Computed values

crystal & symmetry & functional & result \\
\hline
Cu4Er3Ge4 & Immm & DFT (r2SCAN) & Cu–Ge nearest-neighbor distance 2.45 angstrom; Er–Ge nearest-neighbor distance 2.90 angstrom \\
Gd2SiBr2 & P-3m1 & hybrid DFT (HSE06) & calculated band gap 0.3 eV \\
Pd3Ca4 & R-3m & DFT (r2SCAN) & average Bader volume per Ca atom 15.5 Å³; average Bader volume per Pd atom 36.9 Å³ \\
Bi2SnY4 & I-42d & r2SCAN+rVV10 & number of 4d electrons per yttrium atom in filled states 2.1; occupied Y 4d band center relative to the Fermi level -2.14 eV; number of 5s electrons per tin atom in filled states 1.3; occupied Sn 5s band center relative to the Fermi level -7.64 eV; number of 5p electrons per tin atom in filled states 3.2; occupied Sn 5p band center relative to the Fermi level -2.10 eV \\